Simulation summary

| compound | case | functional | remark | result |
|---|---|---|---|---|
| the reaction Al(Me-amd)I2* → AlI2* + Me-amd* on Al-terminated NiAl(100) | Me-amd: N,N'-dimethylacetamidinate | harmonic transition-state theory on RPBE//rev-vdW-DF2 | an adsorbate has partly split; the surface itself rearranges; only an estimate, as no saddle converged; further bonds break past the saddle | common logarithm of the rate constant of the back reaction in s⁻¹ per site, at 300 °C and unit coverages 1.3 |
| scission of surface-bound Mo(C₆H₆)₂ into surface-bound Mo(C₆H₆) and C₆H₆ on Mo(110) predosed with O to 11.4 atoms/nm² | A = 1.75 nm² | harmonic transition-state theory on r²SCAN+rVV10//rev-vdW-DF2 | the same calculation in rev-vdW-DF2 missed its lab check on clean surfaces' barriers; the layer rearranges into a higher form than its reference, and a lower one may exist; the layer has a lower arrangement that the search missed; the path may rise further; only an estimate, as no saddle converged | common logarithm of the rate constant of the back reaction in s⁻¹ per site, at 300 °C and unit coverages -2.5 |
| reaction Al(N(CH3)2)2(Cp)* → Al(N(CH3)2)(Cp)* + N(CH3)2* on Al/Cu-terminated θ-CuAl2(101) | - | harmonic transition-state theory on RPBE//rev-vdW-DF2 | - | common logarithm of the rate constant of the back reaction in s⁻¹ per site, at 300 °C and unit coverages 5.3; log₁₀ of the surface reaction probability per collision from the gas phase at 300 °C -6.2 |
| the reaction Al(CH3)3Cl* → Al(CH3)3* + Cl* on Ni(111) | - | harmonic transition-state theory on rev-vdW-DF2 | this method missed its lab check on barriers; further bonds break past the saddle | common logarithm of the rate constant of the back reaction in s⁻¹ per site, at 300 °C and unit coverages 9.8 |
| bond scission step HCN* → CH* + N* on the Al/Co-terminated (110) facet of CoAl decorated with Al adatoms at 14.3 nm⁻² | A = 0.91 nm² | harmonic transition-state theory on RPBE//rev-vdW-DF2 | the surface itself rearranges | common logarithm of the rate constant of the back reaction in s⁻¹ per site, at 300 °C and unit coverages -7.1 |
| the reaction Hf(NH3)Br3* → HfBr3* + NH3* on Hf/N-terminated HfN(100) | - | harmonic transition-state theory on r²SCAN+rVV10//rev-vdW-DF2 | the same calculation in rev-vdW-DF2 missed its lab check on barriers; a lower minimum than the products' lies just after the saddle | common logarithm of the rate constant of the back reaction in s⁻¹ per site, at 300 °C and unit coverages 6.9 |
| the reaction Ni(dmap)2* → Ni(dmap)* + dmap* on Ni/Si-terminated NiSi(111) precovered with 13.0 Si per nm² | 1.54 nm² cell, dmap: 1-dimethylamino-2-propoxide | harmonic transition-state theory on rev-vdW-DF2 | this method missed its lab check on clean surfaces' barriers; the surface itself rearranges; the search may have missed a lower arrangement of the layer | common logarithm of the rate constant of the back reaction in s⁻¹ per site, at 300 °C and unit coverages -18.6 |
| the reaction CH3CH2I* → CH2CH2I* + H* on Rh(111) precovered with 1.9 (Cp) per nm² | 1.57 nm² cell | harmonic transition-state theory on optB88-vdW//rev-vdW-DF2 | the same calculation in rev-vdW-DF2 missed its lab check on clean surfaces' barriers; an adsorbed state may be short-lived; only an estimate, as no saddle converged; further bonds break past the saddle | common logarithm of the rate constant of the back reaction in s⁻¹ per site, at 300 °C and unit coverages 7.1 |
| the reaction HCHO* → HCO* + H* on Ru(0001) precovered with 1.3 dmbd per nm² | 1.59 nm² cell, dmbd: 2,3-dimethylbutadiene | harmonic transition-state theory on RPBE//rev-vdW-DF2 | an adsorbed state may be short-lived | common logarithm of the rate constant of the back reaction in s⁻¹ per site, at 300 °C and unit coverages 8.0 |
| SiH₂Cl₂* → SiHCl₂* + H* step on IrSi(011) with Si termination, axes b < a < c, and 19.1 Ir per nm² preadsorbed | A = 1.57 nm² | harmonic transition-state theory on RPBE//rev-vdW-DF2 | an adsorbed state may be short-lived; the saddle is mainly another motion than the bond's breaking | common logarithm of the rate constant of the back reaction in s⁻¹ per site, at 300 °C and unit coverages -5.6 |
| Si₂H₆* → 2 SiH₃* on Si-terminated tetragonal MoSi₂(112) with 6.5 Br/nm² preadsorbed | A = 1.24 nm² | harmonic transition-state theory on r²SCAN+rVV10//rev-vdW-DF2 | the same calculation in rev-vdW-DF2 missed its lab check on clean surfaces' barriers; the surface itself rearranges; the layer rearranges into a higher form than its reference, and a lower one may exist; the layer has a lower arrangement that the search missed; DFT didn't follow the whole path | common logarithm of the rate constant of the back reaction in s⁻¹ per site, at 300 °C and unit coverages -3.2 |
| Al(N(CH₃)₂)2(C5H5)_ads → Al(N(CH₃)₂)2_ads + C5H5_ads on the Al-terminated Ni₂Al₃ (10-11) surface | - | harmonic transition-state theory on rev-vdW-DF2 | this method missed its lab check on barriers | common logarithm of the rate constant of the back reaction in s⁻¹ per site, at 300 °C and unit coverages 4.5; log₁₀ of the surface reaction probability per collision from the gas phase at 300 °C 0.0 |
| the reaction SiClI* → SiCl* + I* on Sc/Si-terminated ScSi(010) (axes c < a < b) | - | harmonic transition-state theory on RPBE//rev-vdW-DF2 | a bond is so stretched that an adsorbate may be little more than its pieces | common logarithm of the rate constant of the back reaction in s⁻¹ per site, at 300 °C and unit coverages -1.2 |
| the reaction SiH2I2* → SiH2I* + I* on Ru/Si-terminated CsCl-type RuSi(110) precovered with 5.1 I per nm² | 0.97 nm² cell | harmonic transition-state theory on RPBE//rev-vdW-DF2 | the barrier may be too low, as DFT didn't follow the whole path | common logarithm of the rate constant of the back reaction in s⁻¹ per site, at 300 °C and unit coverages 2.7; log10 of the probability of reaction per impinging gas molecule at 300 °C, provided the layer does not block it -23.2 |
| Cl transfer to the surface, SiCl₃OC(CH₃)(CHC(CH₃)(O))* → SiCl₂OC(CH₃)(CHC(CH₃)(O))* + Cl*, on Co/Si-terminated CoSi₂(110) | - | harmonic transition-state theory on r²SCAN+rVV10//rev-vdW-DF2 | the same calculation in rev-vdW-DF2 missed its lab check on barriers; DFT didn't follow the whole path | common logarithm of the rate constant of the back reaction in s⁻¹ per site, at 300 °C and unit coverages -0.1; log₁₀ of the surface reaction probability per collision from the gas phase at 300 °C 0.0 |
| reaction Co(EtCp)2* + O* → Co(cyclo[C(CHCH3)CHCHCHCH])(EtCp)* + OH* on Co(0001) | - | harmonic transition-state theory on r²SCAN+rVV10//rev-vdW-DF2 | the same calculation in rev-vdW-DF2 missed its lab check on barriers; its magnetic state may differ from rev-vdW-DF2's; an adsorbate's ring lies on the surface, and has nearly left its metal; no saddle, and the path may rise further | common logarithm of the rate constant of the back reaction in s⁻¹ per site, at 300 °C and unit coverages -0.8 |
| decomposition of SiHCl₃* to SiHCl₂* + Cl* over silicon-terminated Mo₃Si(110) with preadsorbed bromine (7.4 atoms/nm²) | A = 1.35 nm² | harmonic transition-state theory on rev-vdW-DF2 | this method missed its lab check on clean surfaces' barriers; an adsorbed state may be short-lived; the barrier may be too high, as the path starts above the reactants' lowest state; the layer rearranges into a higher form than its reference, and a lower one may exist; a lower path may have been missed | common logarithm of the rate constant of the back reaction in s⁻¹ per site, at 300 °C and unit coverages 8.4 |
| the reaction SiH2I2* → SiHI2* + H* on Co/Si-terminated CoSi(100) precovered with 13.7 Si per nm² | 1.17 nm² cell | harmonic transition-state theory on RPBE//rev-vdW-DF2 | - | common logarithm of the rate constant of the back reaction in s⁻¹ per site, at 300 °C and unit coverages -1.8; log₁₀ of the surface reaction probability per collision from the gas phase at 300 °C -10.4 |
| bond-breaking step N₂H₄* → NH₂NH* + H* on chlorine-precovered iridium (111), 7.8 Cl nm⁻² | A = 1.03 nm² | harmonic transition-state theory on rev-vdW-DF2 | this method missed its lab check on clean surfaces' barriers; the barrier may be too high, as the path starts above the reactants' lowest state; the layer rearranges into a higher form than its reference, and a lower one may exist; the search may have missed a lower arrangement of the layer | common logarithm of the rate constant of the back reaction in s⁻¹ per site, at 300 °C and unit coverages 6.2 |
| dissociation of adsorbed Al(CH₃CH(CH₂)CH₃)3F into adsorbed Al(CH₃CH(CH₂)CH₃)3 and F on Al-terminated RuAl(100) | - | harmonic transition-state theory on rev-vdW-DF2 | this method missed its lab check on barriers; only an estimate, as no saddle converged | common logarithm of the rate constant of the back reaction in s⁻¹ per site, at 300 °C and unit coverages 1.9 |
| reaction TiCpCl3* + SiH3* → TiCpCl2* + SiH3Cl* on Si-terminated C49-TiSi2(021) (axes a < c < b) | - | harmonic transition-state theory on r²SCAN+rVV10//rev-vdW-DF2 | the same calculation in rev-vdW-DF2 missed its lab check on barriers; the surface itself rearranges; only an estimate, as no saddle converged | common logarithm of the rate constant of the back reaction in s⁻¹ per site, at 300 °C and unit coverages -2.5 |